Relaxed structures from a DFT study of Mn substituting for Al at the coincidence interface of RuAl(110) with Si-terminated 3C-SiC(111)

They can include metastable forms and reference structures, such as a clean host or a free molecule. Learned potentials proposed many of the starting structures, and made any amorphous part.

A slab (Al77C80MnRu78Si80, net moment 8.3 μB), relaxed in r2SCAN with the first 66 atoms held:
316
Lattice="-8.9482 8.4365 0 -5.9655 -12.6547 0 0 0 33.66" pbc="T T F"
Si -3.815 -3.89 14.043
Si -0.074 -0.059 14.044
Si -10.504 2.497 14.022
Si -5.266 -9.76 14.102
Si -7.515 -7.658 14.121
Si -4.512 -6.818 14.068
Si -9.772 -5.571 14.098
Si -6.78 -4.674 14.054
Si -11.979 -3.455 14.092
Si -9.026 -2.583 14.074
Si -6.049 -1.75 14.074
Si -3.044 -0.958 14.117
Si -11.249 -0.465 14.066
Si -8.294 0.38 14.081
Si -5.274 1.254 14.079
Si -2.323 2.077 14.072
Si -7.533 3.328 14.097
Si -4.564 4.195 14.066
Si -9.776 5.386 14.07
Si -6.815 6.277 14.053
C -4.012 -8.504 14.644
C -8.513 -4.281 14.636
C -10.742 -2.168 14.622
C -6.299 4.602 14.642
C -7.003 -9.369 14.675
C -9.242 -7.257 14.709
C -3.278 -5.556 14.661
C -11.516 -5.171 14.701
C -5.529 -3.414 14.696
C -2.553 -2.675 14.686
C -7.768 -1.312 14.749
C -4.812 -0.457 14.726
C -10.011 0.809 14.672
C -7.011 1.589 14.706
C -4.04 2.533 14.726
C -9.258 3.713 14.658
C -8.579 6.693 14.696
C -6.235 -6.356 14.803
C -13.73 -3.068 14.751
C -1.851 0.372 14.762
Ru -6.372 -0.106 16.366
Ru -6.388 -4.475 16.504
Ru -9.369 -4.341 16.546
Ru -3.488 -0.151 16.487
Ru -0.463 -0.214 16.475
Ru -9.481 -8.559 16.567
Ru -6.478 -8.618 16.611
Ru -12.351 -4.352 16.628
Ru -3.326 -4.41 16.563
Ru -9.439 -0.077 16.608
Al -11.008 1.851 16.601
Al -7.975 -6.51 16.725
Al -10.937 -6.439 16.668
Al -4.968 -2.362 16.663
Al -13.923 -2.303 16.742
Al -2.024 -2.256 16.685
Al -10.909 -2.214 16.676
Al -7.884 -2.237 16.699
Ru -12.575 -0.149 16.739
Al -7.847 1.945 16.654
Al -4.851 2.02 16.721
Ru -6.439 4.141 16.685
Al -7.944 6.161 16.658
Al -7.885 -10.7 16.758
Al -4.991 -6.472 16.762
Ru -9.382 3.953 16.754
Si -5.338 -9.701 6.505
Si -7.564 -7.611 6.519
Si -4.591 -6.765 6.51
Si -9.779 -5.51 6.52
Si -6.808 -4.666 6.521
Si -3.834 -3.812 6.505
Si -9.023 -2.555 6.514
Si -6.063 -1.706 6.511
Si -3.094 -0.865 6.515
Si -11.295 -0.419 6.507
Si -0.131 -0.042 6.513
Si -8.303 0.4 6.506
Si -5.321 1.243 6.515
Si -2.344 2.081 6.515
Si -10.543 2.509 6.501
Si -7.565 3.346 6.508
Si -4.574 4.193 6.519
Si -9.809 5.456 6.513
Si -6.838 6.286 6.514
Si -12.04 -3.395 6.851
C -7.061 -9.308 7.13
C -4.078 -8.464 7.121
C -9.297 -7.198 7.138
C -6.317 -6.359 7.139
C -3.332 -5.513 7.108
C -11.534 -5.098 7.105
C -8.546 -4.247 7.134
C -5.565 -3.402 7.125
C -13.78 -2.98 7.093
C -2.586 -2.558 7.128
C -10.78 -2.133 7.096
C -7.798 -1.291 7.132
C -4.82 -0.448 7.136
C -1.841 0.392 7.14
C -10.038 0.814 7.123
C -7.056 1.657 7.125
C -4.071 2.502 7.135
C -9.296 3.766 7.12
C -6.311 4.609 7.123
C -8.556 6.716 7.133
Si -7.054 -9.307 9.033
Si -4.072 -8.467 9.028
Si -9.287 -7.205 9.039
Si -6.307 -6.364 9.038
Si -3.326 -5.519 9.012
Si -8.535 -4.254 9.041
Si -5.557 -3.409 9.026
Si -2.583 -2.567 9.027
Si -7.787 -1.297 9.032
Si -4.814 -0.454 9.035
Si -1.84 0.384 9.039
Si -10.035 0.813 9.023
Si -7.051 1.653 9.026
Si -4.066 2.498 9.037
Si -9.293 3.757 9.021
Si -6.312 4.599 9.026
Si -8.555 6.705 9.037
Si -11.528 -5.102 9.067
Si -13.776 -2.983 9.06
Si -10.773 -2.138 9.063
C -6.555 -11.005 9.649
C -11.028 -6.79 9.648
C -5.056 -5.104 9.639
C -13.27 -4.681 9.648
C -2.078 -4.262 9.636
C -12.514 -1.73 9.646
C -9.524 -0.882 9.638
C -11.771 1.224 9.634
C -8.784 2.065 9.641
C -5.801 2.912 9.646
C -8.043 5.013 9.647
C -8.781 -8.895 9.661
C -5.801 -8.059 9.658
C -8.041 -5.947 9.662
C -10.274 -3.838 9.66
C -7.288 -2.992 9.652
C -4.313 -2.146 9.654
C -1.337 -1.307 9.659
C -6.545 -0.036 9.657
C -3.565 0.803 9.664
Si -5.048 -5.112 11.533
Si -2.075 -4.268 11.533
Si -9.524 -0.885 11.546
Si -11.764 1.212 11.535
Si -8.776 2.058 11.541
Si -5.797 2.916 11.546
Si -8.044 5.001 11.55
Si -6.544 -11.003 11.556
Si -8.778 -8.89 11.566
Si -5.79 -8.066 11.565
Si -11.029 -6.794 11.555
Si -8.032 -5.955 11.564
Si -13.264 -4.684 11.553
Si -10.27 -3.843 11.575
Si -7.284 -2.996 11.551
Si -4.31 -2.156 11.552
Si -12.502 -1.734 11.561
Si -1.335 -1.32 11.559
Si -6.543 -0.034 11.559
Si -3.561 0.801 11.565
C -3.81 -3.849 12.146
C -11.251 -0.473 12.144
C -10.515 2.471 12.134
C -5.283 -9.77 12.176
C -7.514 -7.635 12.196
C -4.548 -6.798 12.163
C -9.774 -5.544 12.182
C -6.776 -4.695 12.159
C -12.014 -3.436 12.172
C -9.008 -2.576 12.166
C -6.039 -1.73 12.176
C -3.068 -0.897 12.201
C -0.092 -0.045 12.161
C -8.276 0.367 12.167
C -5.286 1.23 12.178
C -2.311 2.06 12.175
C -7.527 3.307 12.17
C -4.55 4.178 12.154
C -9.775 5.423 12.16
C -6.808 6.278 12.155
Ru -6.447 -10.721 18.745
Al -7.958 -8.584 18.708
Ru -12.401 -6.478 18.738
Ru -3.457 -6.506 18.738
Ru -9.441 -6.445 18.726
Al -13.895 -4.377 18.743
Al -7.913 -4.359 18.681
Al -4.936 -4.379 18.679
Ru -9.409 -2.263 18.696
Ru -6.422 -2.26 18.672
Ru -12.41 -2.236 18.727
Ru -3.474 -2.239 18.698
Al -10.872 -0.157 18.746
Al -4.962 -0.154 18.696
Al -1.944 -0.172 18.73
Al -7.914 -0.149 18.705
Ru -3.438 1.928 18.743
Ru -9.436 1.997 18.668
Ru -6.419 1.952 18.695
Al -4.901 4.068 18.749
Ru -9.423 6.148 18.678
Al -5.021 -8.595 18.826
Ru -6.464 -6.478 18.764
Al -10.94 -4.347 18.761
Al -10.987 4.078 18.791
Al -7.886 4.071 18.83
Ru -9.411 -8.584 20.844
Al -10.918 -6.474 20.84
Al -7.95 -6.468 20.85
Al -4.948 -6.486 20.847
Ru -9.417 -4.363 20.839
Ru -6.439 -4.367 20.818
Ru -3.485 -4.37 20.842
Al -13.903 -2.258 20.849
Al -10.905 -2.255 20.829
Al -7.924 -2.256 20.816
Al -4.958 -2.257 20.826
Al -1.969 -2.266 20.822
Ru -3.46 -0.16 20.835
Ru -0.471 -0.164 20.835
Ru -9.411 -0.142 20.826
Ru -6.439 -0.15 20.814
Al -10.907 1.96 20.832
Al -7.936 1.963 20.815
Al -4.942 1.954 20.842
Ru -9.432 4.066 20.848
Al -7.931 6.166 20.834
Al -7.93 -10.714 20.86
Ru -6.473 -8.589 20.872
Ru -12.411 -4.371 20.853
Ru -12.401 -0.148 20.855
Ru -6.417 4.06 20.858
Al -10.905 -4.369 22.948
Al -7.927 -4.369 22.946
Al -4.965 -4.374 22.95
Ru -3.461 -2.265 22.946
Al -7.928 -0.152 22.935
Al -4.952 -0.153 22.939
Al -1.968 -0.153 22.943
Al -10.909 -0.15 22.941
Ru -9.421 1.959 22.95
Ru -6.442 1.957 22.948
Al -10.922 4.063 22.944
Al -7.929 4.068 22.944
Ru -6.437 -10.698 22.969
Al -7.943 -8.59 22.976
Al -4.955 -8.587 22.953
Ru -12.399 -6.478 22.959
Ru -9.413 -6.476 22.97
Ru -6.459 -6.481 22.967
Ru -3.463 -6.479 22.958
Al -13.901 -4.374 22.952
Ru -12.403 -2.261 22.951
Ru -9.421 -2.261 22.95
Ru -6.441 -2.262 22.95
Ru -3.462 1.957 22.963
Al -4.936 4.069 22.959
Ru -9.427 6.172 22.951
Ru -12.396 -4.373 25.041
Ru -3.464 -4.368 25.038
Al -7.933 -2.259 25.047
Al -4.938 -2.251 25.05
Ru -9.423 -0.152 25.037
Ru -6.442 -0.156 25.039
Ru -3.46 -0.15 25.041
Ru -0.477 -0.153 25.044
Ru -12.413 -0.146 25.041
Ru -9.423 4.066 25.04
Ru -6.437 4.065 25.042
Al -7.932 -10.699 25.057
Ru -9.418 -8.584 25.066
Ru -6.448 -8.584 25.062
Al -10.912 -6.481 25.066
Mn -7.933 -6.478 25.087
Al -4.955 -6.476 25.061
Ru -9.412 -4.374 25.054
Ru -6.451 -4.373 25.055
Al -13.882 -2.273 25.061
Al -1.969 -2.26 25.054
Al -10.925 -2.249 25.054
Al -4.964 1.945 25.055
Al -10.909 1.96 25.055
Al -7.931 1.956 25.055
Al -7.937 6.174 25.057
Ru -6.445 -10.681 27.143
Al -4.936 -8.585 27.138
Ru -12.418 -6.478 27.149
Ru -3.446 -6.482 27.145
Al -13.9 -4.364 27.126
Al -10.925 -4.374 27.134
Al -7.931 -4.391 27.147
Al -4.935 -4.376 27.131
Ru -9.416 -2.277 27.137
Ru -6.442 -2.276 27.136
Al -10.908 -0.158 27.123
Al -7.932 -0.16 27.119
Al -4.952 -0.152 27.125
Al -1.969 -0.144 27.124
Ru -9.419 1.956 27.149
Ru -3.458 1.97 27.143
Al -10.914 4.066 27.121
Al -7.935 4.069 27.123
Al -4.967 4.07 27.138
Al -7.933 -8.568 27.152
Ru -9.432 -6.479 27.156
Ru -6.433 -6.478 27.155
Ru -12.403 -2.261 27.156
Ru -3.461 -2.259 27.152
Ru -6.443 1.953 27.153
Ru -9.43 6.18 27.151

A slab (Al77C80MnRu78Si80, net moment 7.7 μB), relaxed in r2SCAN with the first 66 atoms held:
316
Lattice="-8.9482 8.4365 0 -5.9655 -12.6547 0 0 0 33.66" pbc="T T F"
Si -3.815 -3.89 14.043
Si -0.074 -0.059 14.044
Si -10.504 2.497 14.022
Si -5.266 -9.76 14.102
Si -7.515 -7.658 14.121
Si -4.512 -6.818 14.068
Si -9.772 -5.571 14.098
Si -6.78 -4.674 14.054
Si -11.979 -3.455 14.092
Si -9.026 -2.583 14.074
Si -6.049 -1.75 14.074
Si -3.044 -0.958 14.117
Si -11.249 -0.465 14.066
Si -8.294 0.38 14.081
Si -5.274 1.254 14.079
Si -2.323 2.077 14.072
Si -7.533 3.328 14.097
Si -4.564 4.195 14.066
Si -9.776 5.386 14.07
Si -6.815 6.277 14.053
C -4.012 -8.504 14.644
C -8.513 -4.281 14.636
C -10.742 -2.168 14.622
C -6.299 4.602 14.642
C -7.003 -9.369 14.675
C -9.242 -7.257 14.709
C -3.278 -5.556 14.661
C -11.516 -5.171 14.701
C -5.529 -3.414 14.696
C -2.553 -2.675 14.686
C -7.768 -1.312 14.749
C -4.812 -0.457 14.726
C -10.011 0.809 14.672
C -7.011 1.589 14.706
C -4.04 2.533 14.726
C -9.258 3.713 14.658
C -8.579 6.693 14.696
C -6.235 -6.356 14.803
C -13.73 -3.068 14.751
C -1.851 0.372 14.762
Ru -6.372 -0.106 16.366
Ru -6.388 -4.475 16.504
Ru -9.369 -4.341 16.546
Ru -3.488 -0.151 16.487
Ru -0.463 -0.214 16.475
Ru -9.481 -8.559 16.567
Ru -6.478 -8.618 16.611
Ru -12.351 -4.352 16.628
Ru -3.326 -4.41 16.563
Ru -9.439 -0.077 16.608
Al -11.008 1.851 16.601
Al -7.975 -6.51 16.725
Al -10.937 -6.439 16.668
Al -4.968 -2.362 16.663
Al -13.923 -2.303 16.742
Al -2.024 -2.256 16.685
Al -10.909 -2.214 16.676
Al -7.884 -2.237 16.699
Ru -12.575 -0.149 16.739
Al -7.847 1.945 16.654
Al -4.851 2.02 16.721
Ru -6.439 4.141 16.685
Al -7.944 6.161 16.658
Al -7.885 -10.7 16.758
Al -4.991 -6.472 16.762
Ru -9.382 3.953 16.754
Si -5.338 -9.702 6.504
Si -7.564 -7.611 6.519
Si -4.591 -6.765 6.51
Si -9.779 -5.51 6.52
Si -6.808 -4.667 6.521
Si -3.834 -3.812 6.505
Si -9.023 -2.555 6.514
Si -6.063 -1.706 6.511
Si -3.094 -0.865 6.515
Si -11.295 -0.419 6.507
Si -0.131 -0.042 6.513
Si -8.303 0.4 6.506
Si -5.321 1.243 6.515
Si -2.344 2.081 6.515
Si -10.543 2.509 6.501
Si -7.565 3.346 6.508
Si -4.574 4.193 6.519
Si -9.809 5.456 6.513
Si -6.838 6.286 6.514
Si -12.04 -3.395 6.852
C -7.061 -9.308 7.13
C -4.078 -8.464 7.121
C -9.297 -7.198 7.138
C -6.317 -6.359 7.139
C -3.332 -5.513 7.108
C -11.534 -5.098 7.105
C -8.546 -4.247 7.134
C -5.565 -3.402 7.125
C -13.781 -2.98 7.093
C -2.586 -2.558 7.128
C -10.78 -2.133 7.095
C -7.798 -1.292 7.132
C -4.82 -0.448 7.135
C -1.841 0.392 7.14
C -10.038 0.814 7.122
C -7.056 1.657 7.126
C -4.071 2.502 7.135
C -9.296 3.766 7.12
C -6.311 4.609 7.123
C -8.556 6.716 7.133
Si -7.054 -9.307 9.033
Si -4.072 -8.467 9.028
Si -9.287 -7.205 9.039
Si -6.307 -6.364 9.038
Si -3.326 -5.52 9.012
Si -8.535 -4.254 9.041
Si -5.557 -3.409 9.026
Si -2.583 -2.567 9.027
Si -7.787 -1.298 9.032
Si -4.814 -0.454 9.035
Si -1.84 0.384 9.039
Si -10.035 0.813 9.023
Si -7.051 1.653 9.026
Si -4.067 2.498 9.037
Si -9.293 3.757 9.021
Si -6.312 4.599 9.026
Si -8.555 6.704 9.037
Si -11.528 -5.102 9.067
Si -13.776 -2.983 9.06
Si -10.773 -2.138 9.063
C -6.555 -11.005 9.649
C -11.028 -6.79 9.648
C -5.056 -5.104 9.639
C -13.27 -4.681 9.648
C -2.078 -4.262 9.636
C -12.514 -1.73 9.646
C -9.524 -0.883 9.638
C -11.771 1.224 9.634
C -8.784 2.065 9.641
C -5.801 2.912 9.646
C -8.043 5.013 9.647
C -8.781 -8.895 9.661
C -5.801 -8.06 9.658
C -8.041 -5.947 9.662
C -10.274 -3.838 9.66
C -7.288 -2.992 9.652
C -4.313 -2.146 9.654
C -1.337 -1.307 9.659
C -6.545 -0.036 9.657
C -3.565 0.803 9.664
Si -5.049 -5.112 11.533
Si -2.075 -4.269 11.533
Si -9.524 -0.885 11.546
Si -11.764 1.212 11.535
Si -8.776 2.057 11.541
Si -5.797 2.916 11.546
Si -8.044 5.001 11.55
Si -6.544 -11.003 11.556
Si -8.778 -8.89 11.566
Si -5.79 -8.066 11.565
Si -11.029 -6.794 11.555
Si -8.032 -5.955 11.564
Si -13.264 -4.684 11.553
Si -10.27 -3.843 11.575
Si -7.284 -2.996 11.551
Si -4.31 -2.156 11.552
Si -12.502 -1.734 11.561
Si -1.335 -1.32 11.559
Si -6.543 -0.034 11.559
Si -3.561 0.801 11.565
C -3.81 -3.849 12.146
C -11.251 -0.473 12.144
C -10.515 2.471 12.134
C -5.283 -9.77 12.176
C -7.514 -7.635 12.196
C -4.548 -6.798 12.163
C -9.774 -5.544 12.182
C -6.776 -4.695 12.159
C -12.014 -3.436 12.172
C -9.008 -2.576 12.166
C -6.039 -1.73 12.176
C -3.068 -0.897 12.201
C -0.092 -0.045 12.161
C -8.276 0.367 12.167
C -5.286 1.23 12.178
C -2.311 2.06 12.175
C -7.527 3.307 12.17
C -4.55 4.177 12.154
C -9.775 5.423 12.16
C -6.809 6.278 12.155
Ru -6.447 -10.722 18.744
Al -7.957 -8.584 18.707
Ru -12.399 -6.479 18.739
Ru -3.459 -6.506 18.74
Ru -9.441 -6.446 18.727
Al -13.896 -4.378 18.742
Al -7.913 -4.36 18.678
Al -4.937 -4.379 18.679
Ru -9.408 -2.262 18.696
Ru -6.423 -2.258 18.671
Ru -12.41 -2.236 18.725
Ru -3.475 -2.239 18.698
Al -10.871 -0.157 18.743
Al -4.962 -0.155 18.697
Al -1.944 -0.174 18.728
Al -7.914 -0.148 18.704
Ru -3.437 1.926 18.742
Ru -9.437 1.998 18.669
Ru -6.419 1.952 18.695
Ru -9.423 6.147 18.677
Al -5.023 -8.595 18.827
Ru -6.464 -6.478 18.765
Al -10.939 -4.347 18.76
Al -10.988 4.078 18.792
Al -7.886 4.071 18.83
Al -4.899 4.068 18.751
Ru -9.409 -8.591 20.846
Al -10.913 -6.476 20.846
Ru -9.415 -4.359 20.834
Ru -6.439 -4.362 20.814
Ru -3.486 -4.37 20.842
Al -13.9 -2.26 20.846
Al -10.905 -2.255 20.827
Al -7.924 -2.255 20.816
Al -4.957 -2.256 20.828
Al -1.97 -2.267 20.823
Ru -6.439 -0.15 20.814
Ru -3.46 -0.162 20.835
Ru -0.471 -0.167 20.834
Ru -9.412 -0.141 20.825
Al -10.906 1.961 20.832
Al -7.937 1.962 20.814
Al -4.945 1.952 20.84
Ru -9.431 4.065 20.849
Al -7.933 6.165 20.832
Al -7.93 -10.717 20.86
Ru -6.476 -8.595 20.874
Al -7.949 -6.47 20.854
Al -4.954 -6.488 20.855
Ru -12.411 -4.373 20.851
Ru -12.398 -0.148 20.853
Ru -6.419 4.059 20.858
Al -13.904 -4.371 22.95
Al -10.907 -4.371 22.943
Al -7.927 -4.372 22.938
Al -4.963 -4.373 22.949
Ru -12.399 -2.262 22.949
Ru -9.419 -2.259 22.948
Al -10.91 -0.151 22.947
Al -7.931 -0.15 22.937
Al -4.951 -0.154 22.94
Al -1.967 -0.153 22.942
Ru -6.444 1.954 22.947
Al -10.919 4.064 22.946
Al -7.927 4.066 22.949
Ru -6.437 -10.694 22.964
Al -7.942 -8.592 22.989
Al -4.945 -8.589 22.95
Ru -12.411 -6.478 22.953
Ru -9.427 -6.485 22.963
Ru -6.443 -6.489 22.963
Ru -3.452 -6.478 22.955
Ru -6.445 -2.26 22.951
Ru -3.46 -2.265 22.951
Ru -9.42 1.958 22.952
Ru -3.463 1.96 22.962
Al -4.946 4.067 22.956
Ru -9.427 6.171 22.952
Al -7.931 -10.706 25.044
Al -10.924 -6.477 25.041
Al -7.936 -6.473 25.046
Al -4.942 -6.472 25.044
Ru -12.404 -4.37 25.041
Ru -9.424 -4.368 25.044
Ru -6.446 -4.369 25.047
Ru -3.456 -4.368 25.041
Al -13.887 -2.266 25.039
Ru -6.443 -0.157 25.039
Ru -3.457 -0.157 25.044
Ru -0.475 -0.156 25.047
Ru -9.427 -0.15 25.039
Al -4.962 1.947 25.044
Ru -9.418 4.061 25.043
Ru -9.418 -8.591 25.109
Ru -6.448 -8.589 25.106
Al -10.917 -2.255 25.058
Al -7.938 -2.258 25.059
Al -4.952 -2.264 25.059
Al -1.962 -2.266 25.06
Ru -12.419 -0.15 25.053
Al -10.917 1.956 25.063
Al -7.927 1.956 25.061
Ru -6.429 4.064 25.055
Al -7.929 6.169 25.061
Ru -6.427 -10.709 27.127
Ru -9.438 -6.47 27.13
Ru -6.443 -6.457 27.129
Al -13.882 -4.404 27.129
Al -7.946 -4.356 27.131
Al -10.929 -4.339 27.128
Al -4.942 -4.34 27.13
Al -7.937 -0.151 27.124
Al -4.959 -0.185 27.129
Al -1.956 -0.168 27.128
Al -10.923 -0.146 27.131
Ru -3.456 1.933 27.128
Al -10.912 4.063 27.125
Al -7.923 4.058 27.133
Mn -7.931 -8.59 27.184
Al -4.96 -8.573 27.172
Ru -12.374 -6.491 27.154
Ru -3.476 -6.471 27.153
Ru -12.439 -2.253 27.152
Ru -9.435 -2.252 27.156
Ru -6.455 -2.264 27.154
Ru -3.447 -2.262 27.154
Ru -6.423 1.943 27.155
Ru -9.423 1.957 27.153
Al -4.94 4.047 27.173
Ru -9.412 6.165 27.155
